[RPBE+D4] diffusion of the Si self-interstitial along the coincidence interface of Pnma NiSi(010) with two sheets of graphene, 4:21 interface supercell, layers twisted by 12.6°, graphene lattice strained 2.4% and 1% (remark: the same calculation in r2SCAN missed its lab check; an idealized interface; the defect's lowest form includes an antisite, and might come apart): E_seg relative to the same defect in bulk NiSi (negative = bound) = -3.18 eV
[DFT-r2SCAN] diffusion of the Ni vacancy along the (110) twin boundary in MnP-type NiSi (remark: not checked against measurements): E_seg relative to the same defect in bulk NiSi (negative = bound) = -0.44 eV